Simulation summary

HfNi$_{4}$Ir (F$\bar{4}$3m)
functional: r²SCAN + SOC
total spin magnetisation (μ₀M_spin): 0.26 T

TaFeNiAl (F$\bar{4}$3m)
functional: r²SCAN + SOC
total spin magnetisation (μ₀M_spin): 0.44 T

NbMnGe (I4/mmm)
functional: r²SCAN + SOC
total spin magnetisation (μ₀M_spin): 0.67 T

MgFe$_{5}$ (F$\bar{4}$3m)
functional: r²SCAN + SOC
total spin magnetisation (μ₀M_spin): 1.86 T

spinel CdCr2O4 (Fd-3m)
functional: r²SCAN + SOC
total spin magnetisation (μ₀M_spin): 0.87 T

Ba2GdTaO6 (C2/m)
functional: r²SCAN + SOC
total spin magnetisation (μ₀M_spin): 0.53 T

Y3Fe7Ga2 (R-3m)
functional: r²SCAN + SOC
total spin magnetisation (μ₀M_spin): 0.82 T

MnFe$_{6}$Ga (P$\bar{6}$m2)
functional: r²SCAN + SOC
total spin magnetisation (μ₀M_spin): 1.22 T

TiMnCoRh (F$\bar{4}$3m)
functional: r²SCAN + SOC
total spin magnetisation (μ₀M_spin): 1.07 T

TiCrRuGa (F-43m)
functional: r²SCAN + SOC
total spin magnetisation (μ₀M_spin): 0.62 T

MnCo$_{10}$B$_{3}$ (Fm$\bar{3}$m)
functional: r²SCAN + SOC
total spin magnetisation (μ₀M_spin): 1.46 T

Eu(OH)I (C2/m)
functional: r²SCAN + SOC
total spin magnetisation (μ₀M_spin): 0.88 T

C38-type MnAlGe
functional: r²SCAN + SOC
total spin magnetisation (μ₀M_spin): 0.62 T
lab value: saturation magnetisation = 0.369 T (tetragonal, single crystal, 298 K, magnetization curves)

Fe$_{2}$IrAl (F$\bar{4}$3m)
functional: r²SCAN + SOC
total spin magnetisation (μ₀M_spin): 1.27 T

Co$_{3}$Ni (Pm$\bar{3}$m)
functional: r²SCAN + SOC
total spin magnetisation (μ₀M_spin): 1.71 T

Zr$_{3}$Mn$_{2}$Cu (P4/mmm)
functional: r²SCAN + SOC
total spin magnetisation (μ₀M_spin): 0.50 T

Mn3Zn2Ga2 (C2/m)
functional: r²SCAN + SOC
total spin magnetisation (μ₀M_spin): 1.19 T

MnNi$_{9}$Al$_{2}$ (P4/mmm)
functional: r²SCAN + SOC
total spin magnetisation (μ₀M_spin): 0.64 T

Hf$_{6}$Co$_{7}$Ga$_{16}$ (Fm$\bar{3}$m)
functional: r²SCAN + SOC
total spin magnetisation (μ₀M_spin): 0.12 T

Heusler Pd$_{2}$MnSb
functional: r²SCAN + SOC
total spin magnetisation (μ₀M_spin): 0.79 T
lab value: saturation moment per atom = 1.1 μB (L2_1 Heusler)

MgWFe$_{4}$ (F$\bar{4}$3m)
functional: r²SCAN + SOC
total spin magnetisation (μ₀M_spin): 1.16 T

Ti$_{3}$Mn$_{5}$B$_{2}$ (P4/mbm)
functional: r²SCAN + SOC
total spin magnetisation (μ₀M_spin): 0.81 T

Mn6CoNi (P4/mmm)
functional: r²SCAN + SOC
total spin magnetisation (μ₀M_spin): 0.80 T

Ni$_{3}$In (Pm$\bar{3}$m)
functional: r²SCAN + SOC
total spin magnetisation (μ₀M_spin): 0.20 T

V$_{2}$RuGa (F$\bar{4}$3m)
functional: r²SCAN + SOC
total spin magnetisation (μ₀M_spin): 0.59 T

CaZrFe$_{4}$Si$_{4}$ (P4/mmm)
functional: r²SCAN + SOC
total spin magnetisation (μ₀M_spin): 0.76 T

V$_{2}$CrFe (Fm$\bar{3}$m)
functional: r²SCAN + SOC
total spin magnetisation (μ₀M_spin): 0.13 T

ZrCo$_{4}$Zn (F$\bar{4}$3m)
functional: r²SCAN + SOC
total spin magnetisation (μ₀M_spin): 0.83 T

Co7Zn (Fm-3m)
functional: r²SCAN + SOC
total spin magnetisation (μ₀M_spin): 1.65 T

ordered TiFe$_{2}$Ga$_{0.5}$Al$_{0.5}$ (P4/mmm)
functional: r²SCAN + SOC
total spin magnetisation (μ₀M_spin): 0.26 T

TiCu$_{4}$Sn (F$\bar{4}$3m)
functional: r²SCAN + SOC
total spin magnetisation (μ₀M_spin): 0.26 T

Co$_{21}$Ga$_{2}$B$_{6}$ (Fm$\bar{3}$m)
functional: r²SCAN + SOC
total spin magnetisation (μ₀M_spin): 1.09 T